With Stillinger-Weber (force field), we obtain for orthorhombic Cd₂Zn₂Se₃Te in Pmm2 (sheared by +3.6% between the [001] and [010] axes) an energy relative to the unstrained structure of 3.700 meV per atom and a shear stress component of 1.212 GPa.
Calculations on tetragonal HfZr₂Fe in P4/mmm with LDA yield a density of states within about 0.2 eV of the Fermi energy of 1.178 states/eV per atom and an average vF of 3.115 10⁵ m/s.
With PBE+D3(BJ), we obtain for cubic perovskite AgMgF₃ in Pm3̄m a bulk elastic modulus of 85 GPa.
Calculations on MgPbO3 in R3c (at 5 GPa) with r2SCAN yield an a-axis length of 5.346 Å, a cell parameter along the c axis of 14.11 Å, a density ρ of 7.973 g/cm^3, an average distance from each atom to its closest neighbor of 2.045 Å and an average distance from the Pb site to its 6 nearest neighbors of 2.187 Å.
With rVV10, we obtain for monoclinic WPtS₂Se₂ in P2/m a ΔEf of -0.30 eV/atom.
Calculations on trigonal PbZnS₂ in P3m1 with HSE06@PBE yield a calculated minimum direct band gap of 2.337 eV.
With PBEsol, we obtain for trigonal AuCuSn₂ in P3̄m1 a volume of 20.3 Å3/atom.
Calculations on trigonal Cd₂HgS₂Se in P3m1 (+1.6% biaxial strain parallel to (0001), zero out-of-plane strain) with PBE+D3(BJ) (remark: without LO-TO splitting) yield a top zone-centre optical mode of 276 cm-1.